First-principles data

a-Si3N4 with 4.3 NH2/nm² and 4.3 NH/nm², reaction N-H* + HfCl4 → N-HfCl3* + HCl at a full inhibitor layer of 1,2,4-triazole (bound by triazole + NH2* → C2H2N3* + NH3; 3.4 per nm²), less one molecule per cell,, surface cell area 1.16 nm² by r²SCAN+rVV10 (remark: an unconfirmed saddle; one patch of a glass that a learned potential made; the slab has a lower form) → transition-state Hf–N distance (reacting atoms) 2.13 Å, shorter forming-or-breaking N-H distance at the TS 2.44 Å, TS N···H distance, longer reacting contact 5.94 Å, transition-state Hf–Cl distance (reacting atoms) 4.11 Å, transition-state H–Cl distance (reacting atoms) 1.29 Å
gaseous Pd(allyl)2, name: bis(allyl)palladium by r²SCAN-D4//ωB97X-D3(BJ) (remark: not checked against measurements) → vertical ionization energy 7.59 eV, adiabatic IP 7.24 eV
gas-phase reaction Rh(C5Me5)(CO)2 + H2 → RhH(CO)2 + C5Me5H by r²SCAN-D4//PBE0-D3(BJ) (remark: not checked against measurements) → reaction enthalpy ΔHr at T = 298 K 190.3 kJ mol⁻¹
SiH3CH2CHCH2 on Ni-terminated delta-Ni2Si(100) (axes b < a < c) by detailed balance with unit sticking on optB88-vdW//rev-vdW-DF2 (remark: the same calculation in rev-vdW-DF2 missed its lab check on binding energies) → log₁₀ of the desorption rate coefficient in s⁻¹ at 200 °C -8.3, log₁₀ of the desorption rate coefficient in s⁻¹ at 300 °C -3.5, log₁₀ of the desorption rate coefficient in s⁻¹ at 400 °C -0.2
9R elemental lithium (#166) by HSE06 hybrid DFT (remark: not checked against measurements) → spin-summed Fermi surface area 31.1 Å⁻², ⟨vF⟩ 9.92 ×10⁵ m/s, density of states at the Fermi level 0.433 states/(eV atom)
gas-phase reaction Al(C2H5)2Cl → AlH(C2H5)Cl + C2H4 by CCSD(T)//PBE0-D3(BJ) (remark: the same calculation in ωB97M-V missed its lab check) → reaction enthalpy ΔrH at T = 298 K 119.2 kJ mol⁻¹
polar orthorhombic (Pca21) ZrO2 with Sn on 12.5% of the cation sites, zero stress, one Zr28Sn4O64 SQS supercell, coherent switching, oxygen moving across the cation planes, Pbcm pathway by HSE06 on r²SCAN+rVV10 geometries → theoretical energy band gap (at the transition state) 5.27 eV
reaction MoCl4(g) + 2 chd(g) → Mo(s) + 2 C6H6(g) + 4 HCl(g), chd: 1,3-cyclohexadiene by rev-vdW-DF2 (remark: this method missed its lab check, putting depositions too far uphill) → ΔE_elec of reaction 0.09 eV, Gibbs reaction energy at 200 °C, all gases at 1 bar each -1.95 eV, Gibbs reaction energy at 300 °C, all gases at 1 bar each -2.30 eV, Gibbs reaction energy at 400 °C, all gases at 1 bar each -2.65 eV
cubic diindium trioxide, N incorporated on the O sublattice (NO), lowest formation energy configuration for each q by HSE06 hybrid DFT (remark: the supercell may bias an open shell's anisotropy; not checked against measurements) → hydrostatic strain-induced shift in formation energy for charge state q = +2 at ΔV/V = -1.5%, with EF at the valence band maximum 111 meV, hydrostatic strain-induced shift in formation energy for charge state q = +2 at ΔV/V = +1.5%, with EF at the valence band maximum -112 meV, strain-induced change in formation energy of the defect in charge state +2 with the Fermi level at the valence band maximum, most favourable orientation, (001) biaxial strain of +2% -195 meV, change in defect formation energy at -1% strain under uniaxial stress along [110] for charge state +2, most favorable orientation, Fermi level at the VBM -24 meV, change in defect formation energy at +1% strain under uniaxial stress along [110] for charge state +2, most favorable orientation, Fermi level at the VBM -46 meV
aqueous [Pt(OH)3(H2O)3]⁺, octahedral, singlet by B3LYP-D4/C-PCM with 12 explicit outer waters → d_avg(Pt–OH) 1.984 Å, Pt–water bond distance (avg.) 2.064 Å, mean number of H-bonds donated by the solute to the outer waters 8, average number of hydrogen bonds accepted from outer-sphere water molecules 5
bare Ir(111) surface, C atom (bonded to 2 H, O and C) of intact adsorbed EtOH, adsorption density 0.98 nm⁻² by r²SCAN+rVV10 → smallest bonded C–H distance 1.09 Å, longest C–H bond length 1.10 Å, C–O bond length 1.46 Å, C–C bond length 1.50 Å, vertical offset Δz from the highest non-H atom of the pre-adsorption surface 3.1 Å
tellurium-doped tetragonal-phase ZrO2 (P42/nmc), doping level 6.25% of cation sites, zero pressure, one Zr30Te2O64 SQS by DFT (PBEsol) (remark: the same calculation in r2SCAN+rVV10 missed its lab check) → mean static dielectric constant at fixed strain 55.7, minimum principal value of the static relative permittivity tensor at fixed strain 22.4, intermediate principal component of the static permittivity tensor (clamped) 68.8, largest principal static relative permittivity ε^S 75.8
Cu2O(100) with a bridging OH density of 5.6 nm⁻², as a model of the native oxide on Cu, (cyclopentadienyl)tris(dimethylamido)hafnium adsorbed, surface cell area 1.43 nm² by r²SCAN+rVV10 → shortest distance from the molecule's N to the surface's H 1.79 Å, net Bader charge of the adsorbed molecule 0.03 e
H adatom on clean GaN(10-10), 1.01/nm² coverage by ωB97M-V//r²SCAN+rVV10 (remark: not checked against measurements) → adsorption energy, negative when adsorption is favourable -2.97 eV, Ead referenced to 0.5 H2 -0.62 eV
Si(100)-2×1 surface saturated with H–Si–Si–OH dimers, all oriented the same way within a row, C atom (in C2H6Al; bonded to 3 H and Al; one of 2 alike) of reacted AlMe3 (split into C2H7AlO (with OH from the slab, on O) and CH3 (on Si)), adsorption density 0.85 nm⁻² by r²SCAN+rVV10 (remark: other products may be lower) → smallest bonded C–H distance 1.09 Å, longest C–H bond length 1.10 Å, C–Al bond length 1.96 Å, vertical offset Δz from the highest non-H atom of the pre-adsorption surface 2.7 Å
Si2N2O (disilicon dinitride oxide) (#36), silicon–nitrogen divacancy (VSi–VN), charge 0, spin 1/2, about C1 symmetry, nucleus: Si with 2 O at 1.64 to 1.66 Å and 2 N at 1.76 to 1.80 Å, part of the defect, 3.3 Å from the atom with the most spin by HSE06 hybrid DFT → site spin magnetisation (Voronoi-cell integration) -0.001 electrons
ScAl7N8 (#8), Fe incorporated on the Sc sublattice (FeSc), alloy with an ordered atomic arrangement by DD-RSH-CAM → nearest-neighbour Fe–N distance, charge state -1 2.03 Å, magnitude of the Fe displacement from its lattice site for defect charge -1 0.04 Å
dissociative electron ionisation of isolated CoCl2(C2H4) (products: CoCl2, C2H4⁺, 2 e⁻) by B2GP-PLYP-D3(BJ)//ωB97X-D3(BJ) (remark: not checked against measurements) → thermochemical threshold Eth(0 K) 10.81 eV
gas-phase dissociation MoOCl(NEt2) → MoCl(NEt2) + O by ωB97M-V//ωB97X-D3(BJ) (remark: not checked against measurements; a ground state's spin is unsure) → bond cleavage energy at 0 K 6.44 eV
α-aluminum(III) oxide (#167), vacancy-Mg pair (VO–MgAl), lowest formation energy configuration for each q by HSE06 hybrid DFT (remark: the supercell may bias an open shell's anisotropy; not checked against measurements) → ε(0/-1) − E_VBM at ΔV/V = -1.5% (hydrostatic) 4.635 eV, ε(0/-1) − E_VBM at ΔV/V = +1.5% (hydrostatic) 4.657 eV, defect level E(0/-1) − Ev, (001) biaxial strain of -2% 4.570 eV, defect level E(0/-1) − Ev, (001) biaxial strain of +2% 4.517 eV, thermodynamic transition level (0/-1) relative to the valence band maximum, uniaxial stress along [100] giving -1% strain, energetically preferred orientation 4.647 eV, thermodynamic transition level (0/-1) relative to the valence band maximum, uniaxial stress along [100] giving +1% strain, energetically preferred orientation 4.634 eV
cubic SrTiO3 (Pm-3m), C on Ti's site by r²SCAN with HSE06 band edges (remark: the carriers may be the host's own; a charge may not be stable) → most positive thermodynamically stable charge state 4 e
gas-phase reaction VO(NH2)3 → VO(NH2)2 + NH2 by a collision-limit estimate on CCSD(T)//PBE0-D3(BJ) (remark: not checked against measurements) → upper-bound log10 k(p→∞) at 200 °C, with k in s⁻¹ -15.8, upper-bound log10 k(p→∞) at 300 °C, with k in s⁻¹ -9.9, upper-bound log10 k(p→∞) at 400 °C, with k in s⁻¹ -5.8
short-circuited Rh/o-Hf0.5Zr0.5O2/Rh heterostructure (polar Pca2_1 phase, all layers (111)-oriented), 8 cation planes thick, ordered alloy, fcc Rh strained to fit the film, abrupt single-domain model, polarization counted from cubic fluorite, at the interface that the polarization points away from by r²SCAN+rVV10 (remark: not checked against measurements) → interfacial O–Rh contact density (O in the film, Rh in the electrode) 11.0 per nm², smallest interatomic separation between film-side O and electrode-side Rh 1.97 Å, mean separation of film O and electrode Rh atoms in contact across the interface 2.19 Å, interfacial Zr–Rh contact density (Zr in the film, Rh in the electrode) 17.7 per nm², smallest interatomic separation between film-side Zr and electrode-side Rh 2.93 Å, mean separation of film Zr and electrode Rh atoms in contact across the interface 3.45 Å
β-phase Ga2O3(-201) with an amorphous Al2O3 overlayer, O atom (bonded to 3 Ga at 1.83 to 1.95 Å; 6.0 Å into the β-Ga2O3 from the interface) in a stack by HSE06 ΔSCF (remark: atoms' shifts narrowly missed their lab check; one small model of the interface; the glass has partly ordered) → O 1s core-electron binding energy (CEBE) minus its mean inside the β-Ga2O3 -0.11 eV